DFT results

Sn<sub>8</sub>RhRu<sub>3</sub> (space group P422, tetragonal), under biaxial strain of +1% in the (100) plane; MACE-MPA-0 (machine-learned potential); lowest optical phonon frequency at Γ (imaginary shown as negative): 61.46 cm-1